Computed values

orthorhombic LaYSi2 (Cmcm) by DFT (r2SCAN) (remark: the magnetic order is undecided) → magnetic moment per atom 0.09 μB per atom
hexagonal Mg5CuHg3 (P-62m) by DFT (r2SCAN) → magnetic moment per atom 0.00 μB per atom
monoclinic LiBaVO4 (Cc) by DFT (r2SCAN) → magnetic moment per atom 0.00 μB per atom
In3SbSe2 (P3m1) by r2SCAN+rVV10 → magnetic moment per atom 0.00 μB per atom